Computed values

crystal  system  functional  remark  result
amorphous In-Ga-Zn oxide (In:Ga:Zn = 5:1:6)  Zn atom (bonded to 5 O; 3.99 Å from the defect) at an O vacancy holding one H (charge -1; as H on metal; the missing O was bonded to 4 Zn; nearest metals Zn at 1.8 Å, Zn at 1.9 Å, Zn at 2.1 Å, Zn at 2.1 Å and Ga at 3.5 Å)  HSE06 on r2SCAN geometries  such values missed their lab check; a learned potential made the glass; it may ionize in a larger cell; metals trap two of the electrons, and in HSE06 such forms are almost never as stable as charge +1  quadrupole coupling C_Q of ⁶⁷Zn 20.4 MHz
In-Ga-Zn oxide (amorphous, 2:1:3 metal atomic ratio)  Zn atom (bonded to 4 O and 1 H; to 4 O without the defect; 1.69 Å from the defect) at interstitial H (charge -1; as H on metal; nearest metals Zn at 1.7 Å, Zn at 1.7 Å, Zn at 2.6 Å, Zn at 2.7 Å and Zn at 3.0 Å)  HSE06 on r2SCAN geometries  such values missed their lab check; a learned potential made the glass; usually not the lowest form at this charge; includes a lasting rearrangement of the glass  quadrupole coupling C_Q of ⁶⁷Zn -17.8 MHz
In-Ga-Zn oxide (amorphous, 1:3:2 metal atomic ratio)  Zn atom (bonded to 5 O; to 4 O without the defect; 3.69 Å from the defect) at an O vacancy (charge 0; the missing O was bonded to 1 In, 2 Ga and 1 Zn; nearest metals In at 1.6 Å, Ga at 2.0 Å, Zn at 2.1 Å, Ga at 2.2 Å and Zn at 3.6 Å)  r²SCAN  such values missed their lab check; a learned potential made the glass  quadrupole coupling C_Q of ⁶⁷Zn -14.3 MHz; field-gradient asymmetry η 0.84
amorphous In-Zn mixed oxide with a molar In-to-Zn ratio of 1:5  Zn atom (bonded to 4 O at 1.92 to 2.09 Å), defect-free quenched configuration #5  LAK on r2SCAN geometries  such values missed their lab check; a learned potential made the glass  quadrupole coupling C_Q of ⁶⁷Zn 26.3 MHz
In-Ga-Zn oxide (amorphous, 3:1:1 metal atomic ratio)  Zn atom (bonded to 4 O; 2.77 Å from the defect) at an O vacancy with one H 4.0 Å away (charge -1; as H on metal; the missing O was bonded to 2 In and 2 Zn; the metals nearest to the vacant site are Ga at 1.6 Å, In at 1.6 Å, Zn at 2.1 Å, Ga at 3.2 Å and Zn at 3.4 Å)  LAK on r2SCAN geometries  such values missed their lab check; a learned potential made the glass; it may ionize in a larger cell; metals trap two of the electrons, and in HSE06 such forms are almost never as stable as charge +1  quadrupole coupling C_Q of ⁶⁷Zn 31.6 MHz
amorphous In-Zn mixed oxide with a molar In-to-Zn ratio of 1:2  Zn atom (neighbours O at 1.92, 1.93 and 1.94 Å; H at 1.64 Å; nearest metal In at 2.92 Å; 1.64 Å from the defect) at an O vacancy holding one H (charge +1; as H on metal; the missing O was bonded to 2 In and 1 Zn; nearest metals Zn at 1.8 Å, In at 2.0 Å, In at 2.3 Å, In at 3.2 Å and Zn at 3.5 Å)  r²SCAN  such values missed their lab check; a learned potential made the glass; the sign means little, as η is near 1  quadrupole coupling C_Q of ⁶⁷Zn -10.1 MHz; field-gradient asymmetry η 0.99
amorphous Ga-Zn mixed oxide with a molar Ga-to-Zn ratio of 1:2  Zn atom (bonded to 4 O at 1.90 to 2.15 Å), defect-free quenched configuration #7  r2SCAN with semicore states  such values missed their lab check; a learned potential made the glass  quadrupole coupling C_Q of ⁶⁷Zn -24.4 MHz
amorphous In-Zn mixed oxide with a molar In-to-Zn ratio of 1:3  Zn atom (bonded to 4 O; 2.99 Å from the defect) at an O vacancy holding one H (charge -1; as H on metal; the missing O was bonded to 1 In and 3 Zn; nearest metals In at 1.5 Å, Zn at 1.8 Å, Zn at 1.9 Å, Zn at 2.2 Å and In at 3.3 Å)  LAK on r2SCAN geometries  such values missed their lab check; a learned potential made the glass; it may ionize in a larger cell; metals trap two of the electrons, and in HSE06 such forms are almost never as stable as charge +1  quadrupole coupling C_Q of ⁶⁷Zn -27.0 MHz
amorphous In-Zn mixed oxide with a molar In-to-Zn ratio of 5:1  Zn atom (bonded to 5 O; 2.13 Å from the defect) at an O vacancy (charge +2; the missing O was bonded to 3 In and 1 Zn; nearest metals Zn at 2.1 Å, In at 2.4 Å, In at 2.5 Å, In at 2.6 Å and In at 3.1 Å)  r²SCAN  such values missed their lab check; a learned potential made the glass  quadrupole coupling C_Q of ⁶⁷Zn -37.3 MHz; field-gradient asymmetry η 0.59
amorphous In-Ga-Zn oxide (In:Ga:Zn = 1:1:4)  Zn atom (bonded to 5 O; 2.66 Å from the defect) at interstitial H (charge +1; as a hydroxyl; nearest metals Zn at 2.4 Å, Zn at 2.5 Å, Zn at 2.5 Å, Zn at 2.7 Å and In at 3.2 Å)  HSE06 on r2SCAN geometries  such values missed their lab check; a learned potential made the glass  quadrupole coupling C_Q of ⁶⁷Zn -15.8 MHz
amorphous Ga-Zn mixed oxide with a molar Ga-to-Zn ratio of 1:1  Zn atom (neighbours O at 1.91, 1.92, 1.99 and 2.13 Å; nearest metal Zn at 2.77 Å; 3.87 Å from the defect) at an O vacancy (charge +2; the missing O was bonded to 3 Ga; nearest metals Ga at 1.8 Å, Ga at 2.2 Å, Ga at 2.5 Å, Zn at 2.9 Å and Zn at 3.8 Å)  LAK on r2SCAN geometries  such values missed their lab check; a learned potential made the glass; includes a lasting rearrangement of the glass  quadrupole coupling C_Q of ⁶⁷Zn 23.0 MHz; field-gradient asymmetry η 0.55
In-Ga-Zn oxide (amorphous, 1:4:1 metal atomic ratio)  Zn atom (bonded to 4 O; 2.30 Å from the defect) at an O vacancy (charge +2; the missing O was bonded to 1 In, 1 Ga and 1 Zn; nearest metals Ga at 2.0 Å, Zn at 2.3 Å, In at 2.8 Å, Ga at 3.1 Å and Zn at 3.1 Å)  LAK on r2SCAN geometries  such values missed their lab check; a learned potential made the glass; includes a lasting rearrangement of the glass  quadrupole coupling C_Q of ⁶⁷Zn 38.3 MHz